* BiSe2(100) [C2/m] deposited on GaAs(100) [F-43m]: r2SCAN+rVV10 with HSE06 band edges VBO (BiSe2 − GaAs) -0.224 eV, CBO (BiSe2 − GaAs) -0.586 eV
* ScAlN2(010) [Pmc2_1] [wurtzite (10-10)] deposited on MgAl2Se4(0001) [R-3m]: r2SCAN+rVV10 with HSE06 band edges VBO (ScAlN2 − MgAl2Se4) 0.817 eV, CBO (ScAlN2 − MgAl2Se4) 3.07 eV
* C2/m As2Te3(201) on Fm-3m SrSe(100): r2SCAN+rVV10 with HSE06 band edges VBO (As2Te3 − SrSe) 0.164 eV, CBO (As2Te3 − SrSe) -2.11 eV
* NaLuS2(0001) [R-3m] deposited on BN(0001) [P6_3/mmc]: r2SCAN+rVV10 with HSE06 band edges VBO (NaLuS2 − BN) 3.21 eV, CBO (NaLuS2 − BN) 0.938 eV